harmonic transition-state theory on rev-vdW-DF2 run on the reaction Rh(MeCp)(chd)* + O* → Rh(MeCp)* + cyclo[CH(O)CHCH2CH2CHCH]* on Rh(211) precovered with 7.9 O per nm², 1.78 nm² cell, chd: 1,3-cyclohexadiene (remark: this method missed its lab check on clean surfaces' barriers; the layer rearranges into a higher form than its reference, and a lower one may exist; an adsorbate's ring lies on the surface, and has nearly left its metal; the barrier may be too low, as DFT didn't follow the whole path; an earlier saddle may be higher; may be too fast, as any rise to the separated fragments isn't counted) finished: common logarithm of the rate constant of the forward reaction in s⁻¹ per site, at 200 °C and unit coverages = 2.3, common logarithm of the rate constant of the forward reaction in s⁻¹ per site, at 300 °C and unit coverages = 4.1, common logarithm of the rate constant of the forward reaction in s⁻¹ per site, at 400 °C and unit coverages = 5.4
ωB97X-D3(BJ) run on gaseous SbH2(OtBu), name: (tert-butoxo)dihydridoantimony finished: q_Hirshfeld(Sb) = 0.33 e, Hirshfeld charge per terminal H on the central Sb atom = -0.07 e, net charge on the t-BuO group from Hirshfeld population analysis = -0.20 e
r2SCAN+rVV10 run on (101) surface of α-cristobalite SiO2 with 4.9 Q³ silanols/nm², band of the bend of OH bonded to Si (mixed with the Si-O stretch of OH bonded to Si; motion of the slab's own bonds; the 4th highest in wavenumber of 6 such; one mode per cell) at the reacting site before the step Si-O-H* + HfCl4 → Si-O-HfCl3* + HCl (earlier: SiCl4 binds at O-H and loses Cl as HCl, then H2O replaces the grafted group's Cl with OH, releasing HCl (three times)), computational cell 1.6 nm² in area finished: proportion of the band due to the named motion = 56 %
DD-PBE0 on HSE06 geometries run on diamond cubic Si [Fd-3m, No. 227], pair made of substitutional Zn and an interstitial Co atom, charge 0, spin 1/2, about Cs symmetry, nucleus: Si with 4 Si at 2.36 to 2.39 Å and 1 Co at 2.81 Å, 2.81 Å from the atom with the most spin, mean of 2 alike (remark: the ground state is unsure; may be spin-contaminated) finished: net spin within the atom's Voronoi cell = -0.003 electrons